Calculated properties

We ran rev-vdW-DF2 on substitutional Mo on the Ti site 1.3 Å below the Si-terminated C49-TiSi2(021) surface (axes a < c < b) (remark: this method missed its lab check on pure metals; the real surface would probably be partly covered by its own adatoms) and found that its energy to replace one titanium atom with molybdenum using the elemental solids as reservoirs is 0.84 eV and its ΔE_seg (this site minus the equivalent site at 4.5 Å depth) is -0.21 eV.